{"compound": "wurtzite gallium nitride", "system": "P-for-N substitution complexed with the N self-interstitial, defect charge -1, C1 point symmetry", "method": "RPBE at r2SCAN's lattice", "P–N bond length at the defect [Å]": 1.698}